Calculated properties

Sn2SSe3 (Cm), sheet, 3 layers by PBE+D3(BJ) (remark: doubtful) => electron effective mass 0.42 mₑ
L12 AlFe3 by PBEsol => unit-cell parameter a 3.599 angstrom
Cd2Hg2SeTe3 (R3m), Al on the Hg site (Al_{Hg}) (next to 4 Te), 1 in every 8 substituted by PBE => substitution energy -0.39 eV
Cd2P3Cl(001) slab (C2/c), 3.8 Å thick layer by PBE => E_surf 0.35 J m-2
SnPbSi2O8 (Pm) by rSCAN => orientationally averaged effective hole mass (harmonic average) 2.090 mₑ
ZrCuSiAs (P4/nmm) by r2SCAN => DOS within ~0.4 eV of EF 0.177 states/eV per atom
1T-vanadium disulfide (P-3m1), sheet, 2L by r2SCAN+D3(BJ) => DOS within ~0.2 eV of EF 0.737 states/eV per atom
BiSbTe3 (R3m) by r2SCAN+D4 (remark: doubtful: the gap is so narrow that the bands may be inverted) => orientationally averaged effective hole mass (harmonic average) 0.034 mₑ [experiment: BiSbTe3 (R-3m): hole mass = 0.14 m_e (single crystal, cyclotron mass, field normal to sample surface, p-type metallic sample, Shubnikov-de Haas oscillations)]
chlorargyrite (silver(I) chloride), (001) surface, 16.6 Å thick layer by LDA => conduction band minimum below the vacuum level 5.03 eV [experiment: AgCl (Fm-3m): electron affinity = 3 eV]
LaMg4 (Fmmm) by PET-MAD-S 1.6 (machine-learned potential) => average volume per atom 26.9 Å³ per atom
Pt4SiGe3 (Pm) by PBEsol => density 13.43 g/cm3, average nearest-neighbor distance 2.464 angstrom, unit-cell parameter a 5.710 angstrom, b 3.680 angstrom, unit-cell parameter c 6.038 angstrom, angle between the a and c axes of the conventional cell 90.20 degrees
Si5C (Imm2), neutral C-on-Si antisite (next to 2 C), 30-atom cell by GFN1-xTB (tight binding) => DOS within ~0.4 eV of EF 0.125 states/eV per atom